- ordered InP0.5Sb0.5 (space group Cm, #8): DFT-r2SCAN volume per atom 30.1 Å³/atom